{"compound": "amorphous MoO3 with 4.1 OH/nm² (model of the native oxide on Mo)", "system": "reaction O-H* + Ru(tmm)(CO)3 → O-Ru(CO)3(tmm·H)* (Ru(tmm)(CO)3 = tricarbonyl(trimethylenemethane)ruthenium) at a full inhibitor layer of butanethiol (bound by BuSH + OH* → C4H9S* + H2O; 4.1 per nm²), less one molecule per cell,, surface cell area 1.46 nm²", "method": "rev-vdW-DF2//r2SCAN+rVV10", "remark": "not checked against measurements; from a constrained structure, not a true saddle; one patch of a glass that a learned potential made", "saddle-point energy relative to the isolated reactants [eV]": 1.14, "reaction barrier from the adsorbed state [eV]": 1.83, "change in transition-state energy due to the inhibitor (inhibited − uninhibited, most favorable site on each) [eV]": 0.95}